DFT results

| compound | space group | system | method | remark | result |
|---|---|---|---|---|---|
| tetragonal PbTiO3 | P4mm | interstitial P | DD-RSH-CAM | a lower state may be missing; a further charge may be stable; this method missed its lab check | q_max (stable charge states) 5 e; lower end of the stable charge-state range -1 e |
| Ni5Al3 | Cmmm | interstitial N, with the a axis shorter than b | r2SCAN | not checked against measurements | ΔE_f relative to the most stable N site (Ni-rich limit set by E_f = 0 for a native defect) 0.00 eV; ΔE_f relative to the most stable N site (Al-rich limit set by E_f = 0 for a native defect) 0.00 eV; E_f − E_f,min for N sites at mid-range chemical potentials 0.00 eV |
| overall reaction RhCl(CO)2(g) + (1/3) Al(CH3)3(g) → Rh(s) + (1/3) AlCl3(g) + (1/2) C2H6(g) + 2 CO(g) | - | - | ωB97M(2) with measured sublimation enthalpies | the same calculation in ωB97M-V missed its lab check | enthalpy of reaction at 298 K -1.54 eV |
| acid dissociation NH3OH⁺ ⇌ NH2OH + H⁺ in water | - | ligand, in any protonation state: hydroxylamine | ωB97M-V/SMD//B3LYP-D4 with no outer waters and a literature proton hydration energy | this method missed its lab check; the method's mean absolute error on like measurements is 3.0 log units | −log K_a at 25 °C -0.2; standard reaction Gibbs energy at 25 °C -1.4 kJ mol⁻¹ |
| amorphous InGaZnO4 of low density (4.75 g/cm³) | - | Ga atom (neighbours O at 1.80, 1.83 and 1.89 Å; H at 1.57 Å; nearest metal Zn at 2.72 Å; 1.57 Å from the defect) at an O vacancy holding two H (charge 0; as two H on metals; the missing O was bonded to 2 In and 1 Ga; nearest metals Ga at 1.9 Å, In at 2.3 Å, In at 2.3 Å, In at 3.5 Å and Zn at 4.0 Å) | r2SCAN ΔSCF | not checked against measurements; a learned potential made the glass | Ga 2p binding energy relative to the average for gallium in the defect-free film -0.18 eV |
| PF/Mo(110) adsorption system | - | - | rev-vdW-DF2 | this method missed its lab check; some starts fell apart, so it may be short-lived | formation energy (gas-phase references: HF, PH3, H2) -2.67 eV |
| fluorine interstitial in the subsurface region of NiSi2(111) (Si-terminated) | - | areal fluorine concentration 2.0 nm⁻², lowest-energy configuration with the atom in the first 2.58 Å below the surface | RPBE on rescaled rev-vdW-DF2 geometries | the same calculation in rev-vdW-DF2 missed its lab check on pure metals | E_abs of F (gas ref. HF − 0.5 H2, exothermic negative) 2.51 eV; energy referenced to fluorine adsorbed on the surface 3.84 eV |
| a-InGaO (In:Ga = 1:1) | - | Ga atom (neighbours O at 1.79, 1.85 and 1.87 Å; H at 1.65 Å; nearest metal Ga at 2.83 Å; 1.65 Å from the defect) at an O vacancy holding two H (charge +2; as one H on metal and a hydroxyl; the missing O was bonded to 1 In and 2 Ga; nearest metals In at 2.0 Å, Ga at 2.2 Å, Ga at 2.2 Å, Ga at 3.2 Å and In at 3.3 Å) | HSE06 ΔSCF on r2SCAN geometries | not checked against measurements; a learned potential made the glass; the structure isn't a minimum in HSE06; without the cell's charged background, about 0.2 eV higher per unit of positive charge | Ga 2p binding energy relative to the average for gallium in the defect-free film 0.17 eV |
| Si27C18O45H54 supercell representing low-k OSG (SiCOH) with 2 terminal methyls per 3 Si | - | reaction Si-CH3 + HBr → Si-Br + CH4 of one molecule with one Si-CH3 bond, one bond chosen as representative, 1.84 Å long, coordination 3 O + 1 C at the attacked Si and 3 H + 1 Si at the leaving C, angles to the bond at that C 110°, 112°, 112° | r2SCAN on r2SCAN+rVV10 geometries | not checked against measurements; the glass is a bond-switching model | pre-reaction complex (PRC) formation energy from the free gas molecule and the empty glass host -0.11 eV |
| aqueous conversion of [Co(H2PO4)(H2O)5]⁺ (octahedral, quartet, ligand bound by 1 phosphoryl O, protonated at phosphoryl O ×2) to [Co(H2PO4)(H2O)4]⁺ (trigonal bipyramidal, quartet, ligand bound by 1 phosphoryl O, protonated at phosphoryl O ×2) | - | balanced by liquid water; ligand, in any protonation state: phosphate | r2SCAN-D4/SMD//B3LYP-D4 with no outer waters | not checked against measurements | Gibbs energy change under standard-state conditions at 25 °C 23.3 kJ mol⁻¹ |
| aqueous In–Sb oxidation reaction between H2O2 and the In(OH)2(H2O)–SbH2 molecular cluster model of InSb | - | 3 more waters included explicitly, 1 mol dm⁻³ etchant, oxidation proceeds stepwise | ωB97M-V/C-PCM//B3LYP-D4 | this method missed its lab check; probably too high, as this functional overestimates saddles with a long O-O bond; the metal has fewer neighbors than in many solids, so may react far more easily than its film; the metal may hold too few waters; ωB97M-V's barriers on metals are below measured ones | Δ‡G at 25 °C (greatest increase from the reactants or any preceding local minimum) 122.0 kJ mol⁻¹; common logarithm of the transition-state theory (TST) rate per bond per second in 1 molar etchant at 25 °C -8.6 |
| reaction Co(cyclo[CCHCHCHCH])(Cp)* → Co(Cp)* + cyclo[CCHCHCHCH]* on Al/Co-terminated CoAl(110) | - | - | harmonic transition-state theory on rev-vdW-DF2 | this method missed its lab check on barriers; the program warned about an electronic state | log10 of the forward rate coefficient in s⁻¹ at 200 °C 4.0; log10 of the forward rate coefficient in s⁻¹ at 300 °C 5.6; log10 of the forward rate coefficient in s⁻¹ at 400 °C 6.8; log₁₀(k_−1/s⁻¹), reverse step, per site with θ = 1 for each reacting adsorbate, T = 300 °C 8.9 |